compound	space group	system	theory	ionization potential (IP) [eV]
LuInO3	Pnma	(100) surface, 11.4 Å film	vdW-DF2	6.3